Simulation summary

Within LDA, C15 Cr2Nb ((001) biaxial strain, ε∥ = +1.5%, ε⊥ = 0) is found to have a DOS within ~0.2 eV of EF of 1.225 states/eV per atom.
Mo2ZrN (space group P4/nmm) (lattice parameters set to ZrNb2N values) was studied in MS-B86bl, where its DOS within ~0.2 eV of EF equals 0.607 states/eV per atom.
Within r²SCAN, SnRh3 (space group I4/mmm) is found to have a DOS within ~0.2 eV of EF of 1.269 states/eV per atom, a Fermi-surface average of vF of 2.157 10⁵ m/s, a direction-averaged ωp of 4.173 eV, an unscreened plasma energy in the basal plane of 4.327 eV, a Drude plasma frequency for light polarized along c of 3.848 eV and a direction-averaged ρλ of 8.728 10⁻¹⁶ Ω m².
HgSbP (space group Cm) (+1.6% axial strain in the [010] direction) was studied in LDA, where its DOS within ~0.2 eV of EF equals 0.159 states/eV per atom and its Fermi-surface average of vF equals 5.489 10⁵ m/s.
Within HSEsol, Mo3Nb2 (space group R-3m) (6 GPa) is found to have a DOS within ~0.2 eV of EF of 0.429 states/eV per atom.
Within HSE, V3Mo5 (space group Im-3m) is found to have a DOS within ~0.2 eV of EF of 0.426 states/eV per atom.
Within optB88-vdW, ScZrRh6 (space group P4/mmm) is found to have a DOS within ~0.2 eV of EF of 0.951 states/eV per atom.
AlCo2La2 (space group Immm) was studied in GGA-PBEsol, where its DOS within ~0.2 eV of EF equals 0.873 states/eV per atom, its VRH shear modulus G equals 11.71 GPa, its VRH Young's modulus equals 33.47 GPa, its Poisson's ratio (Voigt–Reuss–Hill average) equals 0.429, its longitudinal sound speed in the polycrystalline material equals 3.622 km s⁻¹ and its isotropic aggregate VS equals 1.279 km s⁻¹.
Within r2SCAN+SOC, Au4CaP2 (space group R-3m) is found to have a DOS within ~0.2 eV of EF of 0.175 states/eV per atom.
Within WC, GaCuMn (space group P63/mmc) is found to have a DOS within ~0.2 eV of EF of 0.574 states/eV per atom, a near-EF spin polarization of -31.91 % and a highest spin magnetic moment among all atomic sites of 2.866 μ_B.
Within GGA-PBEsol, ZrYP2 (space group R-3m) is found to have a DOS within ~0.2 eV of EF of 0.385 states/eV per atom, a Fermi-surface average of vF of 6.252 10⁵ m/s, a VRH shear modulus G of 73.12 GPa, a VRH Young's modulus of 181.8 GPa, an elastic stiffness constant C11 of 209.8 GPa and an elastic stiffness constant C12 of 58.07 GPa.
Within N12, TaTi3C (space group Pm-3m) is found to have a DOS within ~0.2 eV of EF of 1.014 states/eV per atom, a VRH shear modulus G of 77.67 GPa, a VRH Young's modulus of 203.4 GPa, an elastic stiffness constant C11 of 286.6 GPa, an elastic stiffness constant C12 of 123.9 GPa and an elastic stiffness constant C44 of 75.31 GPa.
GaY2La (space group P4/mmm) was studied in r²SCAN, where its DOS within ~0.2 eV of EF equals 0.889 states/eV per atom, its Fermi-surface average of vF equals 3.305 10⁵ m/s, its direction-averaged ωp equals 3.501 eV, its unscreened plasma energy in the basal plane equals 3.716 eV, its Drude plasma frequency for light polarized along c equals 3.023 eV and its direction-averaged ρλ equals 15.87 10⁻¹⁶ Ω m².
Within SCAN, Hf2Y2GeSi (space group P4mm) (lattice parameters set to Y2Ti2GeSi values) is found to have a DOS within ~0.2 eV of EF of 0.758 states/eV per atom.
Within HSE, Cr3Si-type Nb3Sb is found to have a DOS within ~0.2 eV of EF of 0.235 states/eV per atom.
AlGe (space group Cmc21) was studied in TM, where its DOS within ~0.2 eV of EF equals 0.161 states/eV per atom and its Fermi-surface average of vF equals 10.41 10⁵ m/s.
Ti3Te2 (space group I4/mmm) was studied in optB88-vdW, where its DOS within ~0.2 eV of EF equals 0.830 states/eV per atom.
Ti5W (space group Cmmm) was studied in OFR2, where its DOS within ~0.2 eV of EF equals 1.450 states/eV per atom.
AgZn5 (space group P4/mmm) was studied in r²SCAN, where its DOS within ~0.2 eV of EF equals 0.291 states/eV per atom.
AlCuNi (space group Imm2) (lattice parameters set to PtCuAl values) was studied in r2SCAN+rVV10, where its DOS within ~0.2 eV of EF equals 0.465 states/eV per atom, its Fermi-surface average of vF equals 6.369 10⁵ m/s, its direction-averaged ωp equals 6.550 eV and its direction-averaged ρλ equals 8.696 10⁻¹⁶ Ω m².
Within r²SCAN, Ti4SbN2S (space group P-6m2) (on the lattice of Ti4AsN2S) is found to have a DOS within ~0.2 eV of EF of 0.346 states/eV per atom.
Within PBEsol+SOC, Fe2Ga2S5 (space group P-3m1) (-1.2% uniaxial strain along [11-20]) (remark: not the ground state) is found to have a DOS within ~0.2 eV of EF of 0.780 states/eV per atom, a highest spin magnetic moment among all atomic sites of 3.240 μ_B and a largest single-atom μ_orb (magnitude) of 0.105 μ_B.
Within GGA-PBEsol, AlLa3S (space group Pm-3m) is found to have a DOS within ~0.2 eV of EF of 0.632 states/eV per atom, a VRH shear modulus G of 28.12 GPa, a VRH Young's modulus of 72.46 GPa, an elastic stiffness constant C11 of 145.9 GPa, an elastic stiffness constant C12 of 12.78 GPa and an elastic stiffness constant C44 of 14.40 GPa.
RuBaSb (space group P4/nmm) was studied in r²SCAN, where its DOS within ~0.2 eV of EF equals 0.739 states/eV per atom.
PdSe2F (space group C2221) (+2% axial strain in the [100] direction) was studied in GGA-PBEsol, where its DOS within ~0.2 eV of EF equals 0.550 states/eV per atom, its strain energy equals 0.822 meV per atom and its uniaxial stress σ (positive in tension) equals 0.734 GPa.
Within v2-sregTM, Ni2B (dinickel boride) (space group I4/mcm) (under biaxial strain of -1% in the (001) plane) is found to have a DOS within ~0.2 eV of EF of 0.581 states/eV per atom.
NbVAu2 (space group P4/mmm) (-1.5% biaxial strain in the (110) plane) was studied in LDA, where its DOS within ~0.2 eV of EF equals 1.118 states/eV per atom and its Fermi-surface average of vF equals 3.251 10⁵ m/s.
CuRhScSi (space group F-43m) (lattice parameters set to ScRhCuAl values) was studied in HSE, where its DOS within ~0.2 eV of EF equals 0.427 states/eV per atom and its Fermi-surface average of vF equals 5.540 10⁵ m/s.
Within GGA-PBEsol, ZrRuPtZn (space group Pmmm) is found to have a DOS within ~0.2 eV of EF of 0.176 states/eV per atom, a Fermi-surface average of vF of 5.607 10⁵ m/s, a VRH shear modulus G of 79.14 GPa, a VRH Young's modulus of 210.0 GPa, a direction-averaged ωp of 3.423 eV and a direction-averaged ρλ of 28.51 10⁻¹⁶ Ω m².
Within HSE12s, Nb2PdSi2 (space group Immm) (-0.75% uniaxial strain along [100]) is found to have a DOS within ~0.2 eV of EF of 0.234 states/eV per atom, a strain energy of 0.719 meV per atom and a uniaxial stress σ (positive in tension) of -1.932 GPa.
SrCdIn2Ge (space group I4mm) was studied in GGA-PBEsol, where its DOS within ~0.2 eV of EF equals 0.308 states/eV per atom, its elastic stiffness constant C11 equals 51.37 GPa, its elastic stiffness constant C12 equals 52.09 GPa, its elastic stiffness constant C13 equals 32.06 GPa, its elastic stiffness constant C33 equals 82.55 GPa and its elastic stiffness constant C44 equals 20.54 GPa.
VW2Ti3 (space group P4/mmm) was studied in HSE (remark: not the ground state; doubtful: it relaxed to a cell whose proportions differ from the given one's by over 8%), where its DOS within ~0.2 eV of EF equals 0.900 states/eV per atom, its VRH shear modulus G equals 41.49 GPa, its VRH Young's modulus equals 115.7 GPa, its elastic stiffness constant C11 equals 255.2 GPa, its elastic stiffness constant C12 equals 158.8 GPa and its elastic stiffness constant C13 equals 128.1 GPa.